Computed values

chalcopyrite GaAlAs2, (110)-oriented surface, film 14.0 angstroms in thickness / HSE06 hybrid DFT / ionization energy 5.6 eV
Cu3SbS4 (space group #31), mercury replacing copper (site 1 of 2), substituted fraction x = 1/12 / GGA-PBEsol / density of states within about 0.4 eV of the Fermi level 0.363 states/eV per atom
WAl12 (space group Im-3), Ti substituting for W, 1 in 4 / BEEF-vdW (remark: doubtful: it includes the strain energy of another functional's geometry) / substitution energy 0.3 eV
W2Ru3Ir3 (space group Pm), neutral W vacancy (site 1 of 2), 32-atom cell, from the pure elements / GGA-PBEsol / defect formation energy 4.7 eV
Gd2Si2O7 (space group #12) / TASK / largest spin moment on one atom 6.747 μB
Y2Pt6Al (space group #12) / PET-MAD-S 1.6 (machine-learned potential) / lowest optical phonon at the zone centre (negative if imaginary) 46.95 cm⁻¹
MgScNi4 (space group F-43m), Mn substituting for Ni, 1 in 16 / PET-OMat-S (machine-learned potential) / substitution energy 0.5 eV
alpha-PbO2-type GeO2 (space group #60) / r²SCAN+rVV10 / calculated widest gap near the Fermi level 2.884 eV / calculated gap between filled and empty levels 2.884 eV; vs experiment: GeO2 (amorphous): optical gap = 5.63 eV
CSi4 (space group #44) / r²SCAN+rVV10 / density of states within about 0.4 eV of the Fermi level 0.055 states/eV per atom
Fe6Co2PdPtNi2 (space group #8) / AM05 / net moment 1.7 μB/atom
SrBi2O4 (space group C2/m), Ba substituting for Sr, 1 in 4 / HISS / calculated widest gap near the Fermi level 4.247 eV / calculated gap between filled and empty levels 4.247 eV
ZrSnO4 (space group #109) / vdW-DF-C09 (remark: doubtful: it includes the strain energy of another functional's geometry) / energy of mixing from SnO2 and ZrO2 in the P42/mnm structure 35.99 meV/atom